{"formula": "Sn substitution for Si at the (112)[1-10] symmetric tilt GB in C11b-type MoSi2", "case": "replacing the most tightly squeezed silicon atom, one solute atom for every 0.82 nm²", "xc": "r²SCAN", "remark": "not checked against measurements", "impurity segregation energy with respect to a substitutional lattice site in bulk MoSi2 (negative if bound) [eV]": 0.38}
{"formula": "Si substituting for Mo at the tetragonal MoSi2(110)/N-terminated WC-type TaN(0001) coincidence interface", "case": "1 antisite/0.71 nm², 4:9 surface-cell match, twist angle 0.1°, strain in TaN of 2.8% and 2.5%", "xc": "GGA-PBEsol", "remark": "not checked against measurements; an idealized interface, with no sites tried inside the TaN", "E_seg at the most stable segregation site, relative to a substitutional site in bulk MoSi2 (negative if bound) [eV]": -4.78}
{"formula": "S substituting for Mo at the coincidence interface of tetragonal MoSi2(110) with two sheets of graphene", "case": "solute coverage of one atom per 0.71 nm², surface unit cells matched 4:13, relative rotation 13.9°, 2.1% and 1.8% strain on graphene", "xc": "rev-vdW-DF2", "remark": "not checked against measurements; an idealized interface, with no sites tried inside the graphene; the solute relaxes over 1 Å off that site", "E_seg at the most stable segregation site, relative to a substitutional site in bulk MoSi2 (negative if bound) [eV]": -4.35}
{"formula": "C substituting for Si at the coincidence interface of tetragonal MoSi2(110) with β-Si3N4(0001)", "case": "most open Si site substituted (one solute per 0.53 nm²), 3:1 commensurate cells, misorientation 29.9°, Si3N4 strains 3.1% and 2.8%", "xc": "r²SCAN", "remark": "not checked against measurements; an idealized interface, with no sites tried inside the Si3N4; the solute relaxes over 1 Å off that site", "impurity segregation energy with respect to a substitutional lattice site in bulk MoSi2 (negative if bound) [eV]": -1.89}
{"formula": "S occupying Si sites at the coincidence-lattice interface of tetragonal MoSi2(110) against Ti-terminated TiN(111)", "case": "most open Si site substituted (one solute per 0.71 nm²), 4:9 commensurate cells, misorientation 0.1°, TiN strains 0.9% and 0.6%", "xc": "r²SCAN", "remark": "not checked against measurements; an idealized interface, with no sites tried inside the TiN", "impurity segregation energy with respect to a substitutional lattice site in bulk MoSi2 (negative if bound) [eV]": -0.74}
{"formula": "Cl substituting for Mo at the coincidence interface of tetragonal MoSi2(110) with Si-terminated 3C-SiC(111)", "case": "solute at an Mo site, 0.5 Å from the interface plane, 0.71 nm² of interface per solute atom, matching 4:9 surface unit cells, rotated 0.1°, SiC at -2% and -2.3% strain", "xc": "r²SCAN", "remark": "not checked against measurements; an idealized interface, with no sites tried inside the SiC; the solute relaxes over 1 Å off that site", "impurity segregation energy with respect to a substitutional lattice site in bulk MoSi2 (negative if bound) [eV]": -3.51}